Compound  Symmetry  Theory  Inverse screening radius [Å⁻¹]
Ba3Zr2O7  I4/mmm  a fit to the RPA's screening (on r²SCAN's bands)  1.39